DFT results

At the r2SCAN+rVV10 level, anatase TiO2:Y,V (1 Y and 1 V at Ti sites, 8-formula-unit cell) (lowest-energy arrangement identified, zero stress, space group Cm (No. 8)) (remark: not checked against measurements; functionals give different space groups) shows a maximum displacement of oxygen atoms from their ideal sites of 0.59 Å.
At the r2SCAN+rVV10 level, BaTiO3 (perovskite, 8 f.u. cell, 1 Zr in place of Ti) (fully relaxed, space group R3m) (remark: not checked against measurements) shows a maximum displacement of oxygen atoms from their ideal sites of 0.09 Å.